Calculated properties

Task: estimate the HSE result for MgV2P2O10 [C2/m] (under uniaxial strain of -1% in the [010] direction).
Answer: longest V–neighbour distance in the first coordination sphere 1.596 Å and avg. transverse strain ε_T 0.243 %

Q: What does r²SCAN give for V6MnCo [Cmmm] (at 2.5 gigapascals)?
A: The longest V–neighbour distance in the first coordination sphere is 2.951 Å and the relative volume change is -1.091 %.

Task: estimate the r²SCAN+D3(BJ) result for PtV2S6 [C2/m] (under uniaxial strain of -1% in the [010] direction).
Answer: longest V–neighbour distance in the first coordination sphere 2.479 Å and avg. transverse strain ε_T 0.187 %

Q: What does r²SCAN give for BaVAs2O8 [C2/m] (-0.5% biaxial strain in the (001) plane)?
A: The longest V–neighbour distance in the first coordination sphere is 1.947 Å and the lattice strain Δd/d_0 of the (001) planes is 0.291 %.

Task: estimate the HSE result for Ag2VPO6 [C2/m] (-1% biaxial strain in the (100) plane).
Answer: longest V–neighbour distance in the first coordination sphere 1.673 Å and lattice strain Δd/d_0 of the (100) planes 0.782 %

Q: What does r²SCAN give for V15Fe [Cmmm] (at 8 gigapascals)?
A: The longest V–neighbour distance in the first coordination sphere is 2.971 Å and the relative volume change is -3.637 %.

Q: What does r²SCAN give for Ti2V4Pd3 [Fmm2]?
A: The longest V–neighbour distance in the first coordination sphere is 3.126 Å.

Task: estimate the r²SCAN result for Ti3VB4 [Cm] (under uniaxial strain of -0.75% in the [100] direction).
Answer: longest V–neighbour distance in the first coordination sphere 2.514 Å and avg. transverse strain ε_T 0.142 %